First-principles data

## N atom adsorbed on Ru(0001) at a F precoverage of 11.8 nm⁻², 1.02 nm² surface supercell
optB88-vdW//rev-vdW-DF2 results
remark: the same calculation in rev-vdW-DF2 missed its lab check on clean surfaces
energy of formation from NH3(g) and H2(g): 0.67 eV
change in adsorption energy relative to the clean surface (positive = weaker binding): 1.05 eV